Calculations on the iron cobalt silicide FeCoSi (P-62m, No. 189) with r²SCAN yield a density of states within about 0.4 eV of the Fermi level of 0.491 states/eV per atom, a spin polarisation near the Fermi level of -58.02 % and a largest spin moment on one atom of 2.601 μB.
Calculations on Sn_{P} (4-fold site) in orthorhombic WP2 (1 in 24) with r²SCAN yield a substitution energy of 2.2 eV.
With r²SCAN, we obtain for IrCo14Pt (P4/mmm) a density of states within about 0.4 eV of the Fermi level of 0.819 states/eV per atom, a spin polarisation near the Fermi level of -65.71 % and a largest spin moment on one atom of 1.985 μB.
Calculations on the (010) surface of B4NP2As (Cm) (4.6 Å film) with GGA-PBEsol yield a density of states within about 0.2 eV of the Fermi level of 0.327 states/eV per atom.
Calculations on intermetallic Mg6InGa5(010) (C2/m, No. 12) (6.4 Å film) with r²SCAN yield a mean distance to the nearest neighbour of 2.896 Å, a distance between the film's outermost nuclei of 4.528 Å and a shortest distance between two atoms of 2.867 Å.
Calculations on Cu_{Ti}^0 in intermetallic Ti2Cu3Al3 (Pmmm, No. 47) (32-atom cell, from the pure elements) with r2SCAN-L (remark: doubtful: it includes the strain energy of another functional's geometry) yield a formation energy of 1.0 eV.
Calculations on a (110) surface slab of titanium nickel germanide TiNiGe (about 8 Å thick (on the ordered crystal's own axes), with Si for the outermost Ge) with HSE12s yield an ionization energy of 4.1 eV.
Calculations on S_{O} in spinel Sc2ZnO4 (3.12% S) with HSE yield a lattice constant a of 8.788 Å, a mean distance from the doped site to its 4 nearest neighbours of 2.398 Å and a change in volume per atom of 1.845 %.